DFT results

1. magnesium sulphide (space group Pmmn), neutral sulfur self-interstitial (S(i)), in the sulfur-rich limit, using a cell of 72 atoms: DFT (PBEsol) E_form 0.43 eV
2. MnNb2Si2 (space group P4/mbm), (100) slab, slab thickness = 12.6 Å: r2SCAN meta-GGA (remark: not the ground state) vacuum work function 3.85 eV
3. vanadium dioxide (space group I4/m), (100) slab, slab thickness = 10.0 Å: r2SCAN meta-GGA density of states N(E) averaged over approximately E_F ± 0.2 eV 0.382 states/eV per atom, near-E_F spin polarization 100 %, maximum atom-resolved spin moment 1.061 Bohr magnetons
4. Sc2InAlC (space group P4/mmm): HSEsol elastic constant C33 207.2 GPa, elastic constant C44 111.2 GPa, ν_VRH 0.186
5. MgN2Ti (space group R-3m), (10-10) slab, slab thickness = 3.5 Å: r2SCAN meta-GGA ionization energy 4.05 eV
6. C2MoV, (10-10) thin film, thickness: approx. 10 Å: r2SCAN meta-GGA density of states N(E) averaged over approximately E_F ± 0.2 eV 0.572 states/eV per atom
7. CGe2Si3Sn2 (space group Pm): WC density of states N(E) averaged over approximately E_F ± 0.4 eV 0.123 states/eV per atom
8. C2N3Ta5 (space group P-6m2), neutral vacant nitrogen site (Va(N)) (site 2 of 2), 40-atom simulation cell: r2SCAN meta-GGA mean radial shift ⟨Δr⟩ of the defect's first neighbours (negative if inward) 0.023 angstrom, maximum atomic displacement in the host lattice 0.023 angstrom
9. Co2NiCu3 (space group P3m1): r2SCAN meta-GGA elastic constant C13 95.46 GPa, elastic constant C33 319.0 GPa, elastic constant C44 51.11 GPa, maximum atom-resolved spin moment 1.987 Bohr magnetons, ν_VRH 0.329, polycrystalline longitudinal sound velocity 5.517 km s⁻¹
10. LaPd6Si4 (space group P-6m2): TM density of states N(E) averaged over approximately E_F ± 0.4 eV 0.456 states/eV per atom
11. IrLa3 (space group Pnma), (100) slab, slab thickness = 7.3 Å: HSE06 hybrid DFT vacuum work function 2.78 eV
12. Sc4RhPt2Pd (space group R-3m), neutral Sc vacancy (next to 3 Pd, 4 Pt and 1 Rh), 32-atom cell: DFT (PBEsol) density of states N(E) averaged over approximately E_F ± 0.4 eV 0.576 states/eV per atom